Simulation summary

With r2SCAN meta-GGA, we obtain for Rh3UB [Pm-3m] a mean Bader basin volume (U) of 18.4 Å³, a mean Bader basin volume (Rh) of 16.5 Å³ and a mean Bader basin volume (B) of 6.6 Å³. Calculations on C6H6CdN4 [P-1] with r2SCAN+rVV10 yield a mean Bader basin volume (Cd) of 17.2 Å³, a mean Bader basin volume (C) of 12.0 Å³, a mean Bader basin volume (N) of 17.3 Å³ and a mean Bader basin volume (H) of 6.8 Å³. With r2SCAN+rVV10, we obtain for ThLi2Cl8 [C2/m] a mean Bader basin volume (Li) of 3.7 Å³, a mean Bader basin volume (Th) of 20.2 Å³ and a mean Bader basin volume (Cl) of 34.4 Å³. Calculations on Sn2Ca3N2 [P21/m] with r2SCAN meta-GGA yield a mean Bader basin volume (Ca) of 14.1 Å³, a mean Bader basin volume (Sn) of 34.8 Å³ and a mean Bader basin volume (N) of 19.1 Å³. With r2SCAN+rVV10, we obtain for C6H18Cl4N2Pd [P-1] a mean Bader basin volume (N) of 12.3 Å³, a mean Bader basin volume (H) of 5.4 Å³, a mean Bader basin volume (Pd) of 16.9 Å³, a mean Bader basin volume (C) of 8.2 Å³ and a mean Bader basin volume (Cl) of 28.6 Å³. Calculations on AgSeF6 [Fm-3m] with r2SCAN meta-GGA yield a mean Bader basin volume (Ag) of 17.3 Å³, a mean Bader basin volume (Se) of 8.2 Å³ and a mean Bader basin volume (F) of 15.7 Å³. With r2SCAN meta-GGA, we obtain for MnMo2B2 [Immm] a mean Bader basin volume (Mo) of 12.9 Å³, a mean Bader basin volume (Mn) of 9.7 Å³ and a mean Bader basin volume (B) of 8.7 Å³. With r2SCAN+rVV10, we obtain for TcAg2TlBr8 [P-1] a mean Bader basin volume (Tl) of 25.4 Å³, a mean Bader basin volume (Ag) of 21.7 Å³, a mean Bader basin volume (Tc) of 13.9 Å³ and a mean Bader basin volume (Br) of 32.2 Å³. With r2SCAN meta-GGA, we obtain for In5S5Cl [P21/m] a mean Bader basin volume (In) of 20.3 Å³, a mean Bader basin volume (S) of 27.9 Å³ and a mean Bader basin volume (Cl) of 27.9 Å³. Calculations on ScY3La4S8 [R-3m] with r2SCAN meta-GGA yield a mean Bader basin volume (La) of 22.9 Å³, a mean Bader basin volume (Y) of 15.0 Å³, a mean Bader basin volume (Sc) of 11.5 Å³ and a mean Bader basin volume (S) of 27.0 Å³. With r2SCAN meta-GGA, we obtain for Y3CoRu2 [P4/mmm] a mean Bader basin volume (Y) of 14.8 Å³, a mean Bader basin volume (Co) of 22.1 Å³ and a mean Bader basin volume (Ru) of 25.2 Å³. With r2SCAN meta-GGA, we obtain for Ru3SrO9 [P21/m] a mean Bader basin volume (Sr) of 15.5 Å³, a mean Bader basin volume (Ru) of 9.8 Å³ and a mean Bader basin volume (O) of 12.6 Å³.